A pair made of a B atom occupying a Ga lattice site and a Ca atom occupying a Ga lattice site (BGa–CaGa) in alpha-GaN (charge 0, Cs symmetry, local vibrational mode: the 6th highest of 9, mostly of atoms other than the defect's B, in a phonon gap) was studied in r²SCAN (remark: its lab check passed, but had no case like this), where its isotopic shift in harmonic frequency on replacing ¹⁴N with ¹⁵N at a site 1.54 Å from the defect's B equals -8.4 cm⁻¹.